Simulation summary

r2SCAN gives the (100) surface of AsPdY (Pnma) (6.9 Å film) a surface energy σ of 1.4 J m⁻².